DFT results

Calculations on the (11-20) surface of Y2C electride (R-3m) (10.7 Å film) with SG4 (remark: doubtful: it includes the strain energy of another functional's geometry) yield a surface energy of 1.39 J/m². With HSE, we obtain for the (11-20) surface of KTaO3 (R-3) (10.9 Å film) a computed band gap of 6.01 eV. As measured, bulk KTaO3 (perovskite, Pm-3m) has a band gap of 3.5 eV (approximate). Calculations on Hᵢ (q = 0) in orthorhombic Zn₃Sn₂O₇ (zinc tin oxide) (No. 36) (48-atom cell, μ_i = μ_i(pure element)) with HSE (remark: doubtful: it includes the strain energy of another functional's geometry) yield a formation energy of 0.97 eV. With PET-OMat-S (machine-learned potential), we obtain for trigonal CsTlTaCl₆ (cesium thallium tantalum chloride) (No. 156) (remark: doubtful: the cell and its end members may not have kept one structure) an energy of mixing from Cs2TaCl6 and Tl2TaCl6 in the P-3m1 structure of -2.561 meV/atom.